Computed values

Task: estimate the DD-RSH-CAM with spin-orbit coupling result for AsCaPZn2 in P3m1, no. 156.
Answer: theoretical smallest vertical gap relative to the band gap E_g, both from DD-RSH-CAM 0.30 eV

Task: estimate the DD-RSH-CAM with spin-orbit coupling result for As4Cd2GeSi in I-4, no. 82.
Answer: theoretical smallest vertical gap relative to the band gap E_g, both from DD-RSH-CAM 0.00 eV